DFT results

Cu5In in C2/m, -3% (001) biaxial strain
functional: DFT (LDA)
remark: doubtful: it relaxed to a cell whose proportions differ from the given one's by over 8%
V/N: 12 Å³/atom

CaOs2Al3 in P4/mmm
functional: DFT-PBEsol
remark: without LO-TO splitting
highest optical phonon frequency at Γ: 367 cm^-1